Calculated properties

formula, symmetry, system, theory, remark, result
tetragonal As4In5P, "I4/mmm, tetragonal", "(1 0 0) slab, 4.0-Å-thick slab", r2SCAN meta-GGA, -, vacuum work function 4.72 eV
orthorhombic AlAs2Na3, "Ibam, orthorhombic", "neutral vacant aluminum site (VAl), supercell of 48 atoms", r²SCAN+D3(BJ)-ATM, -, computed E_LUMO − E_HOMO 0.107 eV
antiperovskite OSnSr3, -, -, OFR2, -, atomic volume 26.7 Å^3/atom
rhombohedral SSb2Se2, "R3m, rhombohedral", -, PET-OMat-S+D3(BJ) (machine-learned potential), -, E_f -0.29 eV per atom
monoclinic AsNb2P, "C2, monoclinic", "substitutional molybdenum impurity at the niobium site (MoNb) (site 5 of 5), on 1 of 16 sublattice sites", r²SCAN+D3(BJ)-ATM+SOC, doubtful: it includes the strain energy of another functional's geometry, ΔE_sub 1.07 eV
orthorhombic Co5Nb, "Cmmm, orthorhombic", "(1 0 0) slab, 3.6-Å-thick slab", HSE06 hybrid DFT, -, computed band-gap energy 0.00 eV
Co2HfSi2, I4/mmm, "Cu substituting for Co, 1 in 10", r2SCAN meta-GGA, -, N(E) within ~0.4 eV of E_F 0.519 states/eV per atom
tetragonal AlFe2, "I4/mmm, tetragonal", -, r2SCAN meta-GGA, -, lattice parameter along the a axis 3.022 Å; unit-cell edge length c 8.151 Å; ρ 6.186 g/cc; mean nearest-neighbor separation 2.499 Å; shortest interatomic contact 2.465 Å